Computed values

* ordered PbZr0.5Ti0.5O3 (space group I4mm): r²SCAN calculated Eg 2.62 eV
* ordered WS1.5Se0.5, two-dimensional crystal, -1.5% uniaxial strain along a shortest lattice vector: LDA unit-cell edge length a 3.105 Å, b-axis lattice constant 5.469 Å, mean nearest-neighbor separation 2.396 Å, thickness excluding van der Waals radii 3.284 Å, minimum first-shell coordination distance d_min of S 2.374 Å, distance from S to its farthest first-shell neighbor 2.389 Å
* B4NPAs2 (space group Pmm2), at 4.5 GPa: GFN1-xTB (tight binding) calculated Eg 0.00 eV
* ordered TiSi0.5Ge0.5 (space group C2/m), +1.8% shear strain between [001] and [010]: LDA density of states within about 0.2 eV of the Fermi energy 0.572 states/eV per atom, average band velocity magnitude at EF 3.800 10⁵ m/s, elastic strain energy 0.633 meV per atom, shear stress τ 0.849 GPa